Simulation summary

compound  space group  system  functional  result
Rh7Ag  Fm-3m  -  LAK  DOS within ~0.2 eV of E<sub>F</sub> 1.382 states/eV per atom
cubic Al2 Lu6 O1  Fm-3m  on the lattice of Lu6In2O  r2SCAN  DOS within ~0.2 eV of E<sub>F</sub> 0.810 states/eV per atom
La2PtAs2  P63/mmc  +1.5% biaxial strain in the (0001) plane  PBEsol  DOS within ~0.2 eV of E<sub>F</sub> 0.142 states/eV per atom; strain energy E<sub>s</sub> 6.205 meV atom⁻¹; mean biaxial stress (tension positive) 2.770 GPa
orthorhombic Co1 Ni4 Pt1  Pmmm  on the lattice of MnCoNi4  r2SCAN  DOS within ~0.2 eV of E<sub>F</sub> 0.959 states/eV per atom; spin polarization near E<sub>F</sub> -68.21 %; largest local magnetic moment (spin contribution) 2.008 Bohr magnetons